{"formula": "GaO", "sg": "Immm", "case": "(001) plane strained biaxially by +1.5%", "xc": "DFT-HSE06", "computed band gap [eV]": 2.91}
{"formula": "Zn₃BeS₂TeSe", "sg": "Amm2", "xc": "DFT-PBEsol", "computed band gap [eV]": 1.41}
{"formula": "Ag₄Rh", "sg": "I4/m", "case": "ε = +2.4% along [001], all other strain components zero", "xc": "DFT-HSE06", "computed band gap [eV]": 0.00}
{"formula": "ordered Cd₀.₇₅Hg₀.₂₅S₀.₇₅Se₀.₂₅", "sg": "R3m", "xc": "DFT-HSE06", "computed band gap [eV]": 1.48}
{"formula": "ordered PbHf₀.₅Zr₀.₅O₃", "sg": "Imm2", "xc": "DFT-HSE06", "computed band gap [eV]": 2.83}
{"formula": "zinc-blende BeSe", "sg": "F4̄3m", "xc": "DFT-HSE06", "computed band gap [eV]": 3.52, "observed": "band gap 4.2 eV"}
{"formula": "TiCa₂O₄", "sg": "I4/mmm", "xc": "HSE12", "computed band gap [eV]": 3.96}
{"formula": "Sc₃LaS₄", "sg": "Pm3̄m", "case": "(001) plane strained biaxially by +0.75%", "xc": "DFT-r2SCAN", "computed band gap [eV]": 0.00}
{"formula": "Bi₂O₂Te", "sg": "I4/mmm", "case": "(110) plane strained biaxially by -0.8%", "xc": "r2SCAN+D4", "computed band gap [eV]": 0.16}
{"formula": "CsGeFBr2", "sg": "P21/m", "xc": "r2SCANh+SOC", "computed band gap [eV]": 3.79}
{"formula": "Be4SO3", "sg": "Amm2", "case": "+2% biaxial strain in the (001) plane, other dimensions held", "xc": "HISS", "computed band gap [eV]": 4.94}
{"formula": "Zr2S3Te", "sg": "P3m1", "xc": "HSE12s", "computed band gap [eV]": 0.00}
{"formula": "SnHfS₂Te₂", "sg": "P3m1", "case": "+3% strain applied along the [112̄0] axis", "xc": "r2SCAN+D3(BJ)", "computed band gap [eV]": 0.00}
{"formula": "AgCs₃Te", "sg": "P6₃/m", "xc": "SOGGA", "computed band gap [eV]": 0.00}
{"formula": "ordered Mg₀.₅Zn₀.₅O", "sg": "P4̄m2", "case": "-1% strain applied along the [001] axis", "xc": "B3LYP", "computed band gap [eV]": 4.11, "observed": "Mg0.5Zn0.5O (alloy): band gap 4.5 eV (film)"}
{"formula": "CH₄", "sg": "I4̄3m", "case": "at a pressure of 1 GPa", "xc": "vdW-DF-C09", "computed band gap [eV]": 7.94}
{"formula": "GaVO4", "sg": "I41/amd", "case": "on the lattice of ScVO4", "xc": "evGW@r2SCAN", "computed band gap [eV]": 4.64}
{"formula": "HgMg4S5", "sg": "I-4m2", "xc": "AM05", "computed band gap [eV]": 1.95}
{"formula": "RhTi₃", "sg": "Pm3̄n", "case": "fixed Ti₃Au cell", "xc": "HISS", "computed band gap [eV]": 0.00}
{"formula": "VMgO₃", "sg": "Cmcm", "xc": "HISS", "computed band gap [eV]": 5.42}
{"formula": "CdSnO2", "sg": "I-42d", "xc": "DFT-PBEsol", "computed band gap [eV]": 0.00}
{"formula": "Zn₂CaPCl₃", "sg": "Pm", "xc": "DFT-HSE06", "computed band gap [eV]": 2.79}
{"formula": "BAl4Sb3As2", "sg": "R3m", "xc": "DFT-HSE06", "computed band gap [eV]": 0.00}
{"formula": "BiZnSrH", "sg": "P3m1", "xc": "DFT-r2SCAN", "computed band gap [eV]": 0.82}
{"formula": "BaLi₂SiS₄", "sg": "I4̄2m", "case": "fixed Li₂RaSiS₄ cell", "xc": "optB86b-vdW", "computed band gap [eV]": 2.69}
{"formula": "AlZn₂LiLa", "sg": "Imm2", "xc": "r2SCAN+D3(BJ)", "computed band gap [eV]": 0.00}
{"formula": "AgPdTi₂", "sg": "Fm3̄m", "xc": "HSEsol", "computed band gap [eV]": 0.00}
{"formula": "SnZnAsSb", "sg": "R3m", "xc": "HISS+SOC", "computed band gap [eV]": 0.44}
{"formula": "GeAs2Te4", "sg": "R-3m", "case": "-1.2% biaxial strain in the (0001) plane", "xc": "DFT-HSE06", "computed band gap [eV]": 0.53}
{"formula": "BeAg2SnO4", "sg": "I-4", "xc": "DFT-HSE06", "computed band gap [eV]": 1.45}
{"formula": "Al₂ZnNiIr₂Nb₃", "sg": "Amm2", "xc": "DFT-r2SCAN", "computed band gap [eV]": 0.00}
{"formula": "MnSi₂", "sg": "I4/mcm", "xc": "r2SCAN+rVV10", "computed band gap [eV]": 0.00}